Simulation summary

Formula	Case	Theory	Remark	Result
conversion of adsorbed N2H4 to adsorbed NH2NH plus adsorbed hydrogen on Ru(0001) covered beforehand by 2.9 TMM per nm²	1.02 nm² cell, tmm: trimethylenemethane	harmonic transition-state theory on rev-vdW-DF2	this method missed its lab check on clean surfaces' barriers	log10(k1/s⁻¹), forward step, T = 200 °C 8.7; log10(k1/s⁻¹), forward step, T = 300 °C 9.6; log10(k1/s⁻¹), forward step, T = 400 °C 10.3; log10 of the reverse rate constant in s⁻¹ at 300 °C, per site at unit coverages 2.6
decomposition of surface-bound CF3C(O)CC(CF3)O to surface-bound CF2C(O)CC(CF3)O and fluorine adatom on Rh(100)	-	harmonic transition-state theory on rev-vdW-DF2	this method missed its lab check on barriers	log10(k1/s⁻¹), forward step, T = 200 °C 2.8; log10(k1/s⁻¹), forward step, T = 300 °C 4.6; log10(k1/s⁻¹), forward step, T = 400 °C 5.9; log10 of the reverse rate constant in s⁻¹ at 300 °C, per site at unit coverages 4.4
elementary step CH3CH2OH* → CH2CH2OH* + H* on Cl-covered Ir(111) with 7.8 preadsorbed Cl atoms per nm²	supercell area of 1.03 nm²	harmonic transition-state theory on optB88-vdW//rev-vdW-DF2	the same calculation in rev-vdW-DF2 missed its lab check on clean surfaces' barriers; the layer rearranges into a higher form than its reference, and a lower one may exist; the barrier may be too high, as the path starts above the reactants' lowest state; the search may have missed a lower arrangement of the layer	log10(k1/s⁻¹), forward step, T = 200 °C -3.4; log10(k1/s⁻¹), forward step, T = 300 °C -0.9; log10(k1/s⁻¹), forward step, T = 400 °C 1.0; log10 of the reverse rate constant in s⁻¹ at 300 °C, per site at unit coverages 8.6
the reaction RuH(PF3)* → Ru(PF3)* + H* on Al/Ru-terminated RuAl(110)	-	harmonic transition-state theory on rev-vdW-DF2	this method missed its lab check on barriers; a ligand is bound by another atom than usual; the barrier may be far too high, as the path may not begin at the reactant's lowest pose	log10(k1/s⁻¹), forward step, T = 200 °C 8.2; log10(k1/s⁻¹), forward step, T = 300 °C 9.2; log10(k1/s⁻¹), forward step, T = 400 °C 9.9